According to DFT (PBEsol), MgCu4S3Te2 (R3m, no. 160) has a volume of 20.5 Å3/atom.
According to MS-B86bl, LiZnAs (P6_3mc, no. 186) has a volume of 16.9 Å3/atom.
According to GAM, CuSnBi (F-43m, no. 216) has a volume of 26.3 Å3/atom.
At the DFT-LDA level, SrCa2LaRu (P4/mmm, no. 123) shows a volume of 33.1 Å3/atom.
According to MACE-MPA-0 (machine-learned potential), chalcopyrite-type ZnSiP2 (at 5 GPa) has a volume of 18.7 Å3/atom.
According to DFT (r2SCAN), AgPSe (Pnma) has a volume of 22.7 Å3/atom.
According to SOGGA, GaAl2P3 (I-4m2) (+2.4% uniaxial strain along [001]) has a volume of 20.4 Å3/atom.
According to DFT (r2SCAN), AgZn3 (I4/mmm, no. 139) has a volume of 14.8 Å3/atom.